Simulation summary

(110)-oriented HgZnO2 surface [Cmmm, #65], 6.1 Å thick / SevenNet-l3i5 (machine-learned potential) / surface energy 0.20 J/m²
corundum-type In2O3 [R-3c], (0001) surface, 7.4 Å film / revPBE (remark: doubtful: it includes the strain energy of another functional's geometry) / surface energy 0.92 J/m²
CoF2 (cobalt(II) fluoride) [P4_2/mnm, #136], (001) facet, 6.4 Å thick / PBEsol / surface energy 0.74 J/m²
(11-20)-oriented SnGeSTe surface [R3m, #160], 4.2 Å thick / LDA (remark: doubtful: it includes the strain energy of another functional's geometry) / surface energy 0.32 J/m²
(11-20)-oriented TiHfCN surface [R3m, #160], 4.7 Å thick / PBE (remark: doubtful: it includes the strain energy of another functional's geometry) / surface energy 3.33 J/m²
(11-20)-oriented rhombohedral aluminum carbide surface, 8.3 Å thick / PBE+D3(BJ) (remark: doubtful: it includes the strain energy of another functional's geometry) / surface energy 2.23 J/m²
(11-20)-oriented BaTlSiH surface [P3m1, #156], 11.3 Å thick / PET-MAD-S 1.6 (machine-learned potential) / surface energy 0.69 J/m²
PdRu3 [Pm-3m], (111) surface, 8.7 Å film / PBEsol / surface energy 2.46 J/m²
TiO2(B) [C2/m], (001) surface, 18.8 Å film / PET-OMat-S (machine-learned potential) / surface energy 0.39 J/m² [experiment: TiO2 (rutile, P42/mnm): mean surface energy 2.2 J/m² (surface enthalpy)]
(10-10)-oriented CdI2-type palladium ditelluride surface, 17.7 Å thick / PET-MAD-S 1.6 (machine-learned potential) / surface energy 0.35 J/m²
(110)-oriented MgAg2Cd surface [Fm-3m, #225], 9.3 Å thick / LDA (VWN) (remark: doubtful: it includes the strain energy of another functional's geometry) / surface energy 1.07 J/m²
(010)-oriented YSc2N3 surface [Immm, #71], 9.3 Å thick / MACE-MPA-0+D3(BJ) (machine-learned potential) / surface energy 1.68 J/m²
(11-20)-oriented AgAl surface [R-3m, #166], 13.3 Å thick / PET-MAD-S 1.6 (machine-learned potential) / surface energy 1.07 J/m²
(10-11)-oriented rhombohedral bismuth surface [R-3m, #166], 7.5 Å thick / optB86b-vdW (remark: doubtful: it includes the strain energy of another functional's geometry) / surface energy 0.44 J/m² [experiment: Bi (phase not stated): mean surface energy 0.55 J/m² (523 K, approximate value)]
(001)-oriented SnGeO4 surface [P2/c, #13], 7.6 Å thick / MACE-MPA-0 (machine-learned potential) / surface energy 1.37 J/m²
TiSi (titanium monosilicide) [Cmmm, #65], (010) facet, 22.7 Å thick / PBE (remark: doubtful: it includes the strain energy of another functional's geometry) / surface energy 1.10 J/m²